Calculated properties

Within SOGGA11, beta-MoSi2 in P6222 (+3% uniaxial strain along [0001]) is found to have a computed band gap E_g of 0.16 eV. HfZr2VTe8 in C2/m was studied in LDA, where its computed band gap E_g equals 0.00 eV. Hf2SnGeO8 in Pmmm was studied in WC, where its computed band gap E_g equals 1.91 eV. Within PBE0, C20H18 in C2 (at 4.5 GPa) is found to have a computed band gap E_g of 4.32 eV.